MACE-MPA-0 (machine-learned potential) gives Sr₂LiSi [Amm2] (remark: doubtful: it relaxed to a cell whose proportions differ from the given one's by over 8%) a bulk modulus B0 of 29 GPa.
HSE06 hybrid DFT gives GaAl3N3P [Amm2] a bulk modulus B0 of 158 GPa.
HSE06 hybrid DFT gives Ca2Mg3Pd2 [C2/m] a bulk modulus B0 of 46 GPa.
HSE06 hybrid DFT predicts that Cd₂B [P3̄m1] has a bulk modulus B0 of 85 GPa.
MACE-MPA-0 (machine-learned potential) gives La₃YSe₆ [P3m1] a bulk modulus B0 of 52 GPa.
PET-OMAD-S (machine-learned potential) gives Ti₃Ga [Pm3̄n] a bulk modulus B0 of 112 GPa.
DFT-LDA gives Li₂CdSiSe₂Te₂ [Fmm2] a bulk modulus B0 of 37 GPa.
GGA-PBEsol predicts that Zn₃InAlS₆ [R3] has a bulk modulus B0 of 49 GPa.
PET-OMAD-S (machine-learned potential) gives ZrZnAg₂ [I4̄m2] a bulk modulus B0 of 115 GPa.
GGA-PBEsol gives Mo₄ZnC₂P [P6̄m2] a bulk modulus B0 of 212 GPa.
PET-OMat-S (machine-learned potential) predicts that NaAgSe [F4̄3m] has a bulk modulus B0 of 37 GPa.
GGA-PBEsol gives Na₂NiO₂ [R3̄m] a bulk modulus B0 of 39 GPa.